Simulation summary

HSE06 with independent particles, at long wavelengths predicts that Bi1 In1 Te1 (Pnma, orthorhombic) (wavelength: 589) has a HSE06 independent-particle refractive index in the long-wavelength limit of 3.71 and a zero-frequency IPA birefringence from the HSE06 band structure of 0.359.
HSE06 with independent particles, at long wavelengths gives SbB3O6 (C2) (wavelength: 546) a HSE06 independent-particle refractive index in the long-wavelength limit of 1.78 and a zero-frequency IPA birefringence from the HSE06 band structure of 0.146.
HSE06 with independent particles, at long wavelengths gives Al2Te3 (dialuminum tritelluride) (R-3c, rhombohedral) (wavelength: 1000) a HSE06 independent-particle refractive index in the long-wavelength limit of 3.43 and a zero-frequency IPA birefringence from the HSE06 band structure of 0.061.
HSE06 with independent particles, at long wavelengths gives orthorhombic bismuth metasilicate (Cmc2_1, orthorhombic) (wavelength: 589) a HSE06 independent-particle refractive index in the long-wavelength limit of 2.07 and a zero-frequency IPA birefringence from the HSE06 band structure of 0.064.
HSE06 with independent particles, at long wavelengths gives Sc2Se3 (scandium sesquiselenide) (Fddd, orthorhombic) (wavelength: 589) a HSE06 independent-particle refractive index in the long-wavelength limit of 2.72 and a zero-frequency IPA birefringence from the HSE06 band structure of 0.015.
HSE06 with independent particles, at long wavelengths predicts that Al16C8TeS7 (I-4) (wavelength: 500) has a HSE06 independent-particle refractive index in the long-wavelength limit of 2.43 and a zero-frequency IPA birefringence from the HSE06 band structure of 0.061.
HSE06 with independent particles, at long wavelengths gives Cd1 Cu1 O4 V1 (Cmcm, orthorhombic) (wavelength: 450) a HSE06 independent-particle refractive index in the long-wavelength limit of 2.21 and a zero-frequency IPA birefringence from the HSE06 band structure of 0.277.
HSE06 with independent particles, at long wavelengths gives K2NiF4-type Ba2ZrO4 (wavelength: 200) a HSE06 independent-particle refractive index in the long-wavelength limit of 1.95 and a zero-frequency IPA birefringence from the HSE06 band structure of 0.043.